DFT results

ordered Ti<sub>0.5</sub>Zr<sub>0.5</sub>SSe (P-3m1) by DFT-LDA => density of states within about 0.2 eV of the Fermi energy 0.248 states/eV per atom